First-principles data

Ga3As2Sb (No. 36), (110) slab, 12.1 Å thick film by HISS+SOC -> electron affinity 3.68 eV